{"formula": "KRbIn2As2O", "sg": "#8", "case": "+2.25% shear deformation between [010] and [100]", "xc": "r²SCAN", "calculated min. direct gap [eV]": 1.218}